| crystal | space group | case | method | result | lab value |
|---|---|---|---|---|---|
| ilmenite-type calcium stannate | - | temperature: 300 | DFT (r2SCAN) | c-axis phonon thermal conductivity κ_ph at room temperature (Boltzmann transport equation, r²SCAN meta-GGA) 9.51 W/m·K | CaSnO3 (Pnma): thermal conductivity = 0.0333 W/(cm K), or 3.33 W/(m K) (ceramic, 338.6 K, sample density 5.08 g/cm3, water absorption 0.57%, longitudinal heat flow) |
| orthorhombic K₂Mg₃SiP₄ | #72 | temperature: 300 | DFT (r2SCAN) | c-axis phonon thermal conductivity κ_ph at room temperature (Boltzmann transport equation, r²SCAN meta-GGA) 0.92 W/m·K | - |
| CdAl4Sb4S | I-4 | temperature: 300 | r2SCAN+rVV10 | c-axis phonon thermal conductivity κ_ph at room temperature (Boltzmann transport equation, r²SCAN meta-GGA) 5.77 W/m·K | - |
| orthorhombic CsAgZrTe₃ | #36 | temperature: 300 | r2SCAN+rVV10 | c-axis phonon thermal conductivity κ_ph at room temperature (Boltzmann transport equation, r²SCAN meta-GGA) 0.75 W/m·K | - |
| trigonal Y₂HgO₄ | #164 | temperature: 300 | DFT (r2SCAN) | c-axis phonon thermal conductivity κ_ph at room temperature (Boltzmann transport equation, r²SCAN meta-GGA) 5.87 W/m·K | - |
| rhombohedral NaHoSe₂ | #166 | temperature: 300, grain: 20 | DFT (r2SCAN) | c-axis phonon thermal conductivity κ_ph at room temperature (Boltzmann transport equation, r²SCAN meta-GGA) 1.41 W/m·K | - |
| trigonal SrAlGeF | #156 | temperature: 300 | DFT (r2SCAN) | c-axis phonon thermal conductivity κ_ph at room temperature (Boltzmann transport equation, r²SCAN meta-GGA) 4.12 W/m·K; increase in κ_L from natural abundance to isotopically pure at room temperature in r2SCAN 0.94 % | - |
| monoclinic Sc₃InS₆ | #15 | temperature: 300 | DFT (r2SCAN) | c-axis phonon thermal conductivity κ_ph at room temperature (Boltzmann transport equation, r²SCAN meta-GGA) 2.47 W/m·K | - |
| CuGa3As2Te2 | C2 | temperature: 300 | r2SCAN+rVV10 | c-axis phonon thermal conductivity κ_ph at room temperature (Boltzmann transport equation, r²SCAN meta-GGA) 12.72 W/m·K | - |
| AgCuCdSiSe4 | Pc | temperature: 300 | DFT (r2SCAN) | c-axis phonon thermal conductivity κ_ph at room temperature (Boltzmann transport equation, r²SCAN meta-GGA) 1.13 W/m·K | - |
| tetragonal Zn₃BeTe₄ | #121 | temperature: 300 | r2SCAN+rVV10 | c-axis phonon thermal conductivity κ_ph at room temperature (Boltzmann transport equation, r²SCAN meta-GGA) 15.17 W/m·K | - |
| Zn2TeS | I-42d | temperature: 300 | r2SCAN+rVV10 | c-axis phonon thermal conductivity κ_ph at room temperature (Boltzmann transport equation, r²SCAN meta-GGA) 13.92 W/m·K | - |
| TiGeO4 | I41md | temperature: 300, grain: 20 | DFT (r2SCAN) | c-axis phonon thermal conductivity κ_ph at room temperature (Boltzmann transport equation, r²SCAN meta-GGA) 6.86 W/m·K | - |
| rhombohedral magnesium hafnate | #148 | temperature: 300 | DFT (r2SCAN) | c-axis phonon thermal conductivity κ_ph at room temperature (Boltzmann transport equation, r²SCAN meta-GGA) 9.52 W/m·K | - |
| ordoñezite (zinc antimonate) | - | temperature: 300 | DFT (r2SCAN) | c-axis phonon thermal conductivity κ_ph at room temperature (Boltzmann transport equation, r²SCAN meta-GGA) 20.14 W/m·K | - |
| triclinic LuMoO₄ | #2 | temperature: 300 | DFT (r2SCAN) | c-axis phonon thermal conductivity κ_ph at room temperature (Boltzmann transport equation, r²SCAN meta-GGA) 6.11 W/m·K | - |
| orthorhombic CdZn₂O₃ | #36 | temperature: 300 | DFT (r2SCAN) | c-axis phonon thermal conductivity κ_ph at room temperature (Boltzmann transport equation, r²SCAN meta-GGA) 13.52 W/m·K | - |
| triclinic Ag₂CdSnTe₂Se₂ | #1 | temperature: 300 | r2SCAN+rVV10 | c-axis phonon thermal conductivity κ_ph at room temperature (Boltzmann transport equation, r²SCAN meta-GGA) 0.64 W/m·K | - |
| MgZn4Te5 | I-4 | temperature: 300 | r2SCAN+rVV10 | c-axis phonon thermal conductivity κ_ph at room temperature (Boltzmann transport equation, r²SCAN meta-GGA) 13.96 W/m·K | - |
| tetragonal CuIn₃P₂Se₂ | #115 | temperature: 300 | r2SCAN+rVV10 | c-axis phonon thermal conductivity κ_ph at room temperature (Boltzmann transport equation, r²SCAN meta-GGA) 7.77 W/m·K | - |
| orthorhombic Sr₂Ti₃O₈ | #59 | temperature: 300 | DFT (r2SCAN) | c-axis phonon thermal conductivity κ_ph at room temperature (Boltzmann transport equation, r²SCAN meta-GGA) 4.05 W/m·K | - |
| Cu2BeSiTe4 | I-4 | temperature: 300 | r2SCAN+rVV10 | c-axis phonon thermal conductivity κ_ph at room temperature (Boltzmann transport equation, r²SCAN meta-GGA) 12.48 W/m·K | - |
| monoclinic germanium ditelluride | #14 | temperature: 300 | r2SCAN+rVV10 | c-axis phonon thermal conductivity κ_ph at room temperature (Boltzmann transport equation, r²SCAN meta-GGA) 0.87 W/m·K | - |
| Mg2ZnS3 | Cmc21 | temperature: 300 | r2SCAN+rVV10 | c-axis phonon thermal conductivity κ_ph at room temperature (Boltzmann transport equation, r²SCAN meta-GGA) 15.56 W/m·K | - |